Formula & Symmetry & Theory & Result & experiment \\
\hline
β-tin Ge & - & DFT (LDA) & incompressibility 84 GPa & Ge (diamond, Fd-3m): bulk modulus 77.2 GPa (298 K) \\
Pt$_3$ISn$_2$N & R3m, no. 160 & DFT-PBEsol & volume per atom 20.5 Å³/atom & - \\
Cd2Mg2S3Te & Pmmm & SevenNet-l3i5 (machine-learned potential) & incompressibility 65 GPa & - \\
ordered In$_{0.5}$Ga$_{0.5}$Se & P$\bar{6}$m2, no. 187 & PBE+D3(BJ) & formation energy from the elements -0.50 eV atom⁻¹ & - \\